First-principles data

formula & symmetry & system & functional & theoretical minimum vertical band gap [eV] \\
\hline
BeCdSe2 & Pna21 & (100) surface, 16.8 Å film & HSE06 & 2.873 \\
Mo3ReS10Ta & Cm, #8 & 2D form, 2 layers & HSE06+D3(BJ) & 1.163 \\